{"compound": "AlGaIrRu", "space_group": "Pmmm, orthorhombic", "system": "Ir-193 Moessbauer spectrometry", "method": "DFT (r2SCAN)", "isomer shift against Ir metal (Ir) [mm/s]": -0.64}